First-principles data

RPBE//rev-vdW-DF2 run on SiHBr3(ads) → SiHBr2(ads) + Br(ads) on Si-terminated Mo3Si(110) (remark: it probably has a faster way to split; DFT didn't follow the whole path; the reactant is unbound in this method, so this means little; the top lies below the separated reactants or products) finished: forward activation barrier from the adsorbed reactant = -0.07 eV
PBEsol (partly with r²SCAN force constants) + T-matrix and Boltzmann transport run on ZnInGaO4 (space group R3m), Y dopant on a Ga site (Y_{Ga}), 1 × 10²⁰ neutral defects per cm³, ordered configuration, averaged over crystal directions (remark: the same calculation in r2SCAN missed its lab check; the real, disordered material conducts heat much less well) finished: lattice thermal conductivity κ_L at 200 K = 35.3 W/mK, lattice thermal conductivity κ_L at 400 K = 15.0 W/mK, lattice thermal conductivity κ_L at 600 K = 9.53 W/mK
transition-state theory on PBE0-D3(BJ) run on gas-phase reaction Si(nPr)Cl3 + NH3 → Si(nPr)Cl2(NH2) + HCl (remark: not checked against measurements; the barrier from the reactants' complex may be much higher) finished: log10 of the pseudo-first-order rate constant in s⁻¹ at 100 Pa of co-reactant and 200 °C = -3.3, log10 of the pseudo-first-order rate constant in s⁻¹ at 100 Pa of co-reactant and 300 °C = -2.4, log10 of the pseudo-first-order rate constant in s⁻¹ at 100 Pa of co-reactant and 400 °C = -1.7
r2SCAN run on W/TaN/W via interface, bcc (110) on both sides, with ≈10 Å of melt-quenched TaN, mean value from 3 small supercells, layers from the bottom up, close-packed rows in parallel (remark: this method missed its lab check; a learned potential made the glass) finished: lowest unrelaxed work of separation among the cuts = 4.98 J/m^2, relaxed work of separation at the weakest rigid cut = 3.13 J/m^2
r²SCAN+rVV10 on rev-vdW-DF2 geometries run on bare (111)-oriented copper surface, ordered monolayer of the thiol C12H26S (R-SH → RS* + ½ H2, R = dodecyl), grafting density 4.55 molecules/nm², 1 per simulation cell (remark: not checked against measurements) finished: bare-substrate work function = 4.96 eV
PBEsol ΔSCF on r²SCAN+rVV10 geometries run on bare (110)-oriented tungsten surface, C atom (bonded to H and 2 C, and to 2 W of the surface) of intact adsorbed Ru(EtCp)2, areal coverage of 0.88 per square nanometer (remark: not checked against measurements; partly dissociated, with a bond stretched by over 18%) finished: E_B(C 1s) + Φ(adsorbate-free surface) − E_B(C 1s of C bonded to H, 2 C and Ru in gaseous Ru(EtCp)2, heavy neighbors at 1.43, 1.43 and 2.18 Å) = -0.16 eV
ωB97M-V//r²SCAN+rVV10 run on methyl-functionalized amorphous SiO2 (model of SiOCH) with 2.8 Si-CH3/nm² and 1.4 OH/nm², reaction O-[C5H15N2Si]* + Ru(EtCp)2 → O-Ru(EtCp)* + [C5H15N2Si]EtCp (Ru(EtCp)2 = bis(ethylcyclopentadienyl)ruthenium) at a full inhibitor layer of tris(dimethylamino)(methyl)silane (bound by SiMe(NMe2)3 + H* → SiC5H15N2* + C2H7N; 0.7 per nm²), 1.45 nm² supercell (remark: not checked against measurements; from a constrained structure, not a true saddle; one patch of a glass that a learned potential made; the slab may have a lower form) finished: TS energy relative to separated reactants = 3.61 eV, transition-state energy relative to the adsorbed state = 4.43 eV
r2SCAN run on amorphous oxide of In and Ga in the atomic ratio 1:1, In atom (bonded to 5 O; 3.83 Å from the defect) at interstitial H (charge -1; as a hydroxyl; nearest metals Ga at 2.4 Å, In at 2.6 Å, Ga at 2.9 Å, Ga at 3.0 Å and Ga at 3.1 Å) (remark: not checked against measurements; a learned potential made the glass; metals trap two of the electrons, and in HSE06 such forms are almost never as stable as charge +1; includes a lasting rearrangement of the glass; without the cell's charged background, about 0.2 eV higher per unit of positive charge; with the core hole its sign may differ) finished: In 1s binding energy shift in the initial-state approximation, relative to the In mean in the pristine film = 0.21 eV, In 1s BE shift (initial state only, same atom, defective minus pristine) = 0.06 eV